Computed values

Crystal; Theory; Shortest film–substrate distance [Å]; Interface dipole potential step ΔV [eV]
face-centered cubic Al(100)/tetragonal TlInTe₂(211) stack, coincidence cell 4; r²SCAN+rVV10; 2.66; -0.156
hexagonal close-packed Os(0001)/rhombohedral Bi₂Se₃(0001) stack; r²SCAN+rVV10; 2.52; 0.751
AlB2-type YbSi₂(112̄1)/cubic BAs(110) stack; r²SCAN+rVV10; 2.06; -0.335
I41/a SrAu2O4(110) on P41212 SiO2(101); r²SCAN+rVV10; 1.59; -0.857
hexagonal ScB₂(112̄0)/cubic FeS₂(100) stack; r²SCAN+rVV10; 1.82; -0.732
WC-type ZrTe(101̄1)/tetragonal MgF₂(101) stack, coincidence cell 2; r²SCAN+rVV10; 2.18; 0.189
trigonal ThCu₂P₂(101̄1)/cubic Si(100) stack, coincidence cell 3; r²SCAN+rVV10; 2.30; -1.02
face-centered cubic Al(100)/orthorhombic Ba₅Sb₄(100) stack; r²SCAN+rVV10; 2.92; 0.440
hexagonal LaGa₂(0001)/tetragonal KInTe₂(100) stack; r²SCAN+rVV10; 3.14; -0.669
face-centered cubic Al(110)/monoclinic PbTi₃O₇(100) stack, coincidence cell 3; r²SCAN+rVV10; 1.80; 0.984
trigonal Ta₂C(011̄1)/rhombohedral LaCuO₂(011̄2) stack; r²SCAN+rVV10; 1.91; 1.37
TiAl3-type NbGa₃(001)/α-CaF₂(110) stack; r²SCAN+rVV10; 2.41; 1.70